Simulation summary

Cs₂ZnSi (Cmcm, orthorhombic) / MS-B86bl / formation energy: 0.06 eV per atom
MoCu₂Al (P6₃/mmc, hexagonal) / DFT (PBEsol) / formation energy: 0.18 eV per atom
ordered Ta₁.₅Nb₂.₅Au (Amm2, orthorhombic) / PET-OMat-S (machine-learned potential) / formation energy: -0.06 eV per atom
AlBAsSb (Pmm2) / DFT (PBEsol) / formation energy: 0.18 eV per atom